At the r²SCAN level, Ba4Pt5Cd (space group C2/m) shows a heat of formation of -0.80 eV per atom.
At the r²SCAN level, orthorhombic Be2Ti5B8 (space group Cmmm, No. 65) shows a heat of formation of -0.93 eV per atom.